crystal; symmetry; method; computed least direct gap [eV]
tetragonal Li4BaS3; I-42m, tetragonal; HSE06 hybrid DFT; 3.72
tetragonal Pb2MgBr2F4; P4mm, tetragonal; HSE06 hybrid DFT; 4.51
hexagonal Ba2SrCl6; P-6, hexagonal; HSE06 hybrid DFT; 5.99
CsMnF4; P-62m; r2SCAN+U+rVV10; 1.55